According to RPBE ΔSCF on r²SCAN+rVV10 geometries, an N atom (in C6H16NSi; bonded to 2 C and Si) of reacted SiH3(NiPr2) (split into C6H16NSi (on Mo) and H (on Mo)) on bare Mo(110) (coverage 0.89 per nm²) (remark: not checked against measurements; other products may be lower) has a core-level N 1s binding-energy shift (relative to N bonded to 2 C and Si in gaseous SiH3(NiPr2), after adding the adsorbate-free surface's work function) of -1.14 eV.